Computed values

Crystal & Space group & System & Theory & Remark & Result & lab value \\
\hline
Hf₃ZrO₈ & P-4m2, tetragonal & biaxial ε∥ = -1.5%, (100) plane & DFT-r2SCAN & without LO-TO splitting & top optical phonon 681 cm⁻¹ & - \\
HfZr₂Co₃Zn₃In₃ & Imm2, orthorhombic & +1.5% biaxial strain parallel to (001), zero out-of-plane strain & r2SCAN+SOC & - & energy relative to the unstrained cell 6.233 meV/atom; mean in-plane stress, positive in tension 4.006 GPa & - \\
Cu₂GaAlSe₄ & I-4, tetragonal & +5.4% shear deformation between [110] and [001] & DFT-HSE06 & - & calculated band gap 1.69 eV & unstrained CuAl0.5Ga0.5Se2 (alloy): band gap 2.21 eV (single crystal, 10 K, from A exciton series, wavelength-modulated reflectivity) \\
CdAt₂ & R-3m, rhombohedral & under an applied pressure of 0.5 GPa & rVV10 & without LO-TO splitting & top optical phonon 116 cm⁻¹ & - \\
barium orthogermanate & I4/mmm, tetragonal & same cell size and shape as Ba₂SnO₄ & DFT-r2SCAN & - & mean distance to the nearest neighbour 2.180 Å; mean distance from the Ge site to its 6 nearest neighbours 2.003 Å & - \\
BaMnZnF₆ & P312, trigonal & - & LDA+U & - & mean electron mass 0.51 electron masses & - \\
copper & Fm-3m, cubic & biaxial ε∥ = +1%, (110) plane & EAM (force field) & - & energy relative to the unstrained cell 1.711 meV/atom; mean in-plane stress, positive in tension 2.304 GPa & - \\
Ta3Ti3Ge2Si & P-62m & - & r2SCAN+D3(BJ)+SOC & - & volume 15.8 Å³ per atom & - \\
tricopper arsenide & Pm-3m, cubic & - & DFT-HSE06 & - & highest zone-centre vibration of the computed cell 319.8 cm⁻¹ & - \\
ZnBiP & I2₁2₁2₁, orthorhombic & - & vdW-DF3-opt2 & - & calculated band gap 0.00 eV & - \\
Zn2SnGeN4 & I-4 & - & PET-MAD-S 1.6 (machine-learned potential) & without LO-TO splitting & top optical phonon 712 cm⁻¹ & - \\
Mg₂Zn₃STe₄ & R3m, rhombohedral & - & PBEsol+D3 & - & calculated band gap 1.32 eV & - \\
Ba₃B₂Hf₃O₁₂ & P-62m, hexagonal & - & DFT-PBEsol & - & shear modulus (Hill average) 48.45 GPa; Young's modulus (Hill average) 130.4 GPa; elastic constant C11 241.4 GPa; elastic constant C12 86.05 GPa; elastic constant C13 88.15 GPa & - \\
Li₂TiN₂ & P-3m1, trigonal & under uniaxial strain of -1.2% in the [1-100] direction & DFT-PBEsol & - & energy relative to the unstrained cell 1.491 meV/atom; uniaxial stress, positive in tension -4.354 GPa & - \\
Fe8SbAs2P & Imm2 & - & DFT-r2SCAN & doubtful & energy of formation 0.00 eV per atom & - \\
Nb₃Al₅ & Pmmm, orthorhombic & - & DFT-r2SCAN & - & resistivity at 300 K 21.8 μΩ cm & - \\
BaMnSO & P21/m & +2% biaxial strain in the (010) plane & DFT-r2SCAN & - & net moment 0.00 μB per atom & - \\
Mg₃ZnSe₂Te₂ & C2, monoclinic & - & DFT-HSE06 & doubtful: it includes the strain energy of another functional's geometry & energy of mixing from Zn2SeTe and Mg2SeTe in the I-42d structure 7.152 meV/atom & - \\
Zr₄In₃ & P6/mmm, hexagonal & - & DFT-PBEsol & - & density of states within about 0.2 eV of the Fermi level 0.408 states/eV per atom; shear modulus (Hill average) 75.34 GPa; Young's modulus (Hill average) 183.4 GPa; elastic constant C11 214.3 GPa; elastic constant C12 53.53 GPa; elastic constant C13 54.61 GPa & - \\
Cd₃HgS₃Te & Pc, monoclinic & - & Stillinger-Weber (force field) & - & bulk modulus 57 GPa & - \\
Ba₂Bi₂O₅ & Ima2, orthorhombic & - & DFT-PBEsol & - & volume 19.1 Å³ per atom & - \\
BaSrCu₂S₂F₂ & P4mm, tetragonal & +2.4% shear deformation between [110] and [001] & DFT-r2SCAN & without LO-TO splitting & top optical phonon 310 cm⁻¹ & - \\
Cd₂AlNO₂ & Cmc2₁, orthorhombic & - & DFT-PBEsol & - & calculated band gap 0.86 eV & - \\
CaMgCd2O4 & Cmmm & - & DFT-HSE06 & - & calculated band gap 1.93 eV & - \\